First-principles data

rhodium silver antimonide (Rh3Ag2Sb) [P-3m1] (-2.4% equibiaxial strain in (0001)) was studied in DFT-HSE06, where its volume equals 15 Å³/atom.
CuGa2Ir2MnTi2 [P-4m2] was studied in DFT-r2SCAN, where its volume equals 14 Å³/atom.
Within revTPSS, Rb4AuBr2Cl [P2/m] is found to have a volume of 42 Å³/atom.
Within DFT-HSE06, niobium zinc carbide (Nb2ZnC) [P63/mmc] (+2% equibiaxial strain in (10-10)) is found to have a volume of 15 Å³/atom.
magnesium zinc oxide (Mg5Zn2O7) [I4/mmm] (pressure: 5 GPa) was studied in DFT-PBEsol, where its volume equals 9 Å³/atom.
Within SevenNet-0 (machine-learned potential), HgMg5Se4Te2 [P3m1] is found to have a volume of 30 Å³/atom.
Within DFT-PBEsol, molybdenum tungsten germanide (MoWGe4) [Cmmm] (pressure: 9 GPa) is found to have a volume of 14 Å³/atom.
S12Sc6Te [R-3] was studied in SOGGA, where its volume equals 20 Å³/atom.
Within B1WC, rubidium sodium silver telluride (RbNaAg2Te2) [P-3m1] is found to have a volume of 29 Å³/atom.
intermetallic Sc2AuIn [P4/mmm] was studied in DFT-PBEsol, where its volume equals 20 Å³/atom.
Al4N3Sb [Cm] was studied in DFT-PBEsol, where its volume equals 15 Å³/atom.
K3SbTe4 [I-43m] was studied in vdW-DF-C09, where its volume equals 36 Å³/atom.